Computed values

Calculations on Mg2Ir5InB2 [P4/mbm] with r2SCAN meta-GGA yield a density of states at the Fermi level of 0.25 per eV per atom.